Calculated properties

We ran r2SCAN+rVV10 on NiSn2Te3 in Cm and found that its decomposition energy ΔEd (compound minus competing phases) is 34 meV atom⁻¹.